crystal & space group & theory & mean electron mass [electron masses] \\
\hline
C4H5O2N3 & P2_1 & r2SCAN+rVV10 & 2.50 \\
Cu1 Li2 Rb1 Se2 & I4/mmm & r2SCAN+rVV10 & 0.40 \\
Cs2GeW3O12 & C2 & r²SCAN & 4.10 \\
O6 Sn1 Sr2 Zr1 & P2_1/c & r²SCAN & 0.61 \\
Au2 Bi1 P1 Rb4 & Amm2 & r2SCAN+rVV10 & 0.47 \\
O4 Ra2 Sn1 & I4/mmm & r²SCAN & 0.33 \\
Ba2InGaO5 & Imma & r²SCAN & 0.29 \\
NH4Li(NH3)4PNH2S3·NH3 & P-1 & r2SCAN+rVV10 & 0.70 \\
Ba6SrZr(BO3)6 & R-3 & r²SCAN & 19.00 \\
Cu1 Fe1 La1 O6 Zn1 & Pc & r2SCAN+U & 1.40 \\
As2 Sr3 & P-3m1 & r2SCAN+rVV10 & 0.50 \\
Ca2 O12 Ra1 Y6 & P-6 & r²SCAN & 0.57 \\
Ga2 Mn1 O8 Pu1 & Cmmm & r²SCAN & 1.80 \\
KTmTe2 & R-3m & r2SCAN+rVV10 & 0.47 \\
C3H5NO3 & P2_1/c & r2SCAN+rVV10 & 4.30 \\
Sc2Te3 & R-3m & r2SCAN+rVV10 & 0.52 \\
Ag2 Nd1 S3 Tl1 & Pnma & r²SCAN & 0.61 \\
Cr2 O8 P2 Zn1 & C2/c & r2SCAN+U & 3.40 \\
Br6 Hg1 U1 & P-1 & r2SCAN+U & 24.00 \\
C7H8N2O3S & P-1 & r2SCAN+rVV10 & 7.90 \\
CsK2Au3 & P4/mmm & r²SCAN & 0.27 \\
RbK2Sn2Cl7 & Imm2 & r2SCAN+rVV10 & 0.62 \\
Lu1 Mn1 O3 & Pnma & r2SCAN+U & 1.50 \\
Ca2 S3 Sr1 & Immm & r²SCAN & 0.43 \\
Fe3 Si2 Ti1 & P-3m1 & r²SCAN & 2.40 \\
Ca3 N2 & Pbcn & r²SCAN & 0.31 \\
Ce1 K1 S4 Si1 & P2_1 & r2SCAN+rVV10 & 41.00 \\
Cl3 Hg1 K1 & C2/m & r2SCAN+rVV10 & 0.56 \\
F6 K1 Si1 Tl1 & P312 & r²SCAN & 0.83 \\
As1 Cs3 & P6_3cm & r2SCAN+rVV10 & 0.26 \\
Ba2 O5 Sc2 & Pbam & r²SCAN & 1.10 \\
LiNbO3-type MgSnO3 & - & r²SCAN & 0.33 \\